{"formula": "Ir2Cu2Ag2Ni", "sg": "P1, #1", "case": "Cm order with 46% unlike pairs", "xc": "DFT-PBEsol", "relative energy vs. the Cm ordering with 82% heteroatomic pairs [meV atom⁻¹]": -98.80}
{"formula": "SnTiS2Se2", "sg": "C2/m, #12", "case": "+1.6% biaxial strain in the (100) plane", "xc": "r2SCAN+rVV10", "volume [A^3/atom]": 23}